compound & case & functional & remark & result \\
\hline
gaseous MoCl4(OEt) & name: tetrachloro(ethoxo)molybdenum & r²SCAN-D4//ωB97X-D3(BJ) & not checked against measurements & VIE 8.38 eV; electron affinity at the fixed neutral geometry 2.74 eV; EA_ad 3.33 eV; VDE of the anion 3.50 eV \\
baddeleyite-type hafnium oxide & F interstitial neighboring the H interstitial, charge 0, atom: O with 1 H at 0.97 Å, 3 Hf at 2.19 to 2.35 Å, 1 F at 2.24 Å and 2 O at 2.50 to 2.68 Å, 1.0 Å from the defect & r²SCAN & - & O Bader charge q (ground state) -1.34 e; Δq_Bader(O) relative to the pristine bulk -0.05 e \\
perovskite-phase SrSnO₃ & (001) film, -3% epitaxial strain, I4/mcm structure & DD-PBE0 on r²SCAN+rVV10 geometries & not checked against measurements & calculated energy gap 4.5 eV \\
symmetric Σ5 [001] tilt grain boundary on the (310) plane of CsCl-type RuAl containing Co in place of Al & number of solute atoms per unit GB area = 3.55 nm⁻² & r²SCAN + Landauer transport & this method missed its lab check on pure metals' clean boundaries; what a magnetic solute adds depends strongly on the functional; may not be converged & excess specific resistance relative to the clean boundary 0.22 fΩ m²; area-normalized resistance 2.61 fΩ m²; mean probability of electron backscattering at the interface 77.3 %; G/A (Landauer) 0.2963 ×10¹⁵ S/m² \\
clean Ru(0001) surface & reaction [C3H7O]* + HfCl4 → Cl* + [C3H7O]HfCl3 at a full inhibitor layer of isopropanol (bound by iPrOH → C3H7O* + ½ H2; 3.8 per nm²), lateral cell area 1.57 nm², under 10 Pa of gas & transition-state theory on r²SCAN+rVV10 & not checked against measurements; from a constrained structure, not a true saddle; the top may be a constrained point on the way into the layer; with estimated vibrations & lg(A/s⁻¹) for the forward reaction of the adsorbed reactant, T = 250 °C 12.1; base-10 logarithm of the unimolecular rate constant from the adsorbed state in s⁻¹ at 250 °C 6.8 \\
tetragonal P42/nmc Hf₀.₅Zr₀.₅O₂ with B substituting 6.25% of the cation sites and charge-compensating vacancies on 1.56% of the O sites & 0 GPa, Hf₁₅Zr₁₅B₂O₆₃ quasirandom supercell, single configuration & GGA-PBEsol & the same calculation in r2SCAN+rVV10 missed its lab check; the tetragonal cell is distorted, and is tetragonal only on average & energy difference from the polar Pca2_1 phase, E − E(Pca2_1) -7.7 meV per formula unit \\
dissociation of adsorbed N(CH₃)₃ into adsorbed CH₃N(CH₂)CH₃ and H on Co(0001) & - & harmonic transition-state theory on optB88-vdW//rev-vdW-DF2 & the same calculation in rev-vdW-DF2 missed its lab check on barriers & log10 of the forward rate constant in s⁻¹ at 200 °C 4.1; log10 of the forward rate constant in s⁻¹ at 300 °C 5.6; log10 of the forward rate constant in s⁻¹ at 400 °C 6.7; log10(k_rev/s⁻¹) at 300 °C, per site at unit coverages 4.8; log₁₀ of the surface reaction probability per collision from the gas phase at 300 °C -2.2 \\
bare TiN(100) & RuO4 adsorbed on a full inhibitor layer of pyridine (bound by pyridine → C5H4N* + ½ H2; 4.5 per nm²), less one molecule per cell,, 1.78 nm² cell & rev-vdW-DF2//r²SCAN+rVV10 & not checked against measurements; its electronic state is in doubt & non-dissociative adsorption energy (negative if bound) -4.60 eV \\